Simulation summary

crystal  case  functional  remark  effective activation Gibbs energy at 25 °C (maximum rise above the lowest preceding minimum, reactants included) [kJ mol⁻¹]  log10 of the reaction rate per bond in 1/s from the Eyring equation at 25 °C with 1 M etchant
the aqueous cleavage of the Si-N bond of Si(NH2)2(OH)-NHSiH3 (a cluster model of silicon nitride) by HF2⁻  2 further explicit waters, etchant at 1 mol/L, associative path  ωB97M-V/C-PCM//B3LYP-D4  this method missed its lab check; probably overstates the barrier, as another protonated group would leave first; ωB97M-V's Si-N barriers are far below those from measured etch rates  67.0  1.1